DFT results

PtS₆Se₂Zr₃ (space group P3m1), biaxially strained by -3% in the (0001) plane
functional: B3PW91
theoretical bandgap energy: 1.2 eV

Pb₄Se₅Sn (space group R3̄m), at a pressure of 3 GPa
functional: SG4
theoretical bandgap energy: 0.0 eV

Mo₄TaTi (space group F4̄3m)
functional: r2SCAN meta-GGA
formation energy per atom: 0.0 eV per atom

FePb (space group P6/mmm), 120° spin structure
functional: GGA-PBEsol
average nearest-neighbor distance: 2.716 Å

As₂SbSn (space group R3m)
functional: r²SCAN+rVV10
volume: 25 A^3/atom

Hf₄Mo₃ (space group R3̄m), using the Nb₄Mo₃ cell parameters
functional: GGA-PBEsol
incompressibility: 228 GPa

Se₁₀Ti₄Zr (space group P3̄m1)
functional: rVV10
N(E) within ~0.4 eV of E_F: 0.399 states/eV per atom
Voigt–Reuss–Hill shear modulus: 23.35 GPa
isotropic Young's modulus in the Voigt–Reuss–Hill (VRH) scheme: 58.26 GPa
stiffness matrix element C11: 106.7 GPa
stiffness matrix element C12: 25.62 GPa
stiffness matrix element C13: 15.81 GPa

AuEuGeZn₂ (space group I4mm)
functional: PBEsol+SOC
net spin moment: 1.3 Bohr magnetons per atom

Fe₃Nb₂Ni (space group R3̄m), parallel spins
functional: mBEEF
net spin moment: 0.5 Bohr magnetons per atom

Ca2Ge4Se3S3 (space group P2/m), on the lattice of Ca2Sn4Se3S3
functional: GGA-PBEsol
harmonic average of the effective mass of holes over crystal directions: 0.288 m0

BiCl₆In (space group R3̄)
functional: HSE06 hybrid DFT
mass density: 4.026 g/cc
average nearest-neighbor distance: 2.559 Å
lattice parameter a: 6.539 Å
cell length c: 17.92 Å
⟨d_NN⟩ (In site, 6-fold coordination): 2.535 Å

AsGa₃PSb (space group P3m1), P3m1 ordering, 17% unlike pairs
functional: r²SCAN-L
remark: doubtful: it includes the strain energy of another functional's geometry
energy difference ΔE with respect to the P3m1 arrangement having 33% dissimilar-atom pairs: -1.311 meV atom⁻¹

NO₃Sr₂Ta (space group Immm), biaxially strained by +1.5% in the (001) plane
functional: r2SCAN meta-GGA
theoretical E_g (direct): 1.089 eV

MoPt₄W (space group C2/m), biaxially strained by -0.8% in the (100) plane
functional: r2SCAN meta-GGA
volume: 15 A^3/atom

N₃Zr₄ (space group R3m), biaxially strained by +0.8% in the (0001) plane
functional: r2SCAN meta-GGA
strain component in the direction normal to (0001): -0.519 %

AuCu₅ (space group P6̄2m)
functional: GGA-PBEsol
incompressibility: 168 GPa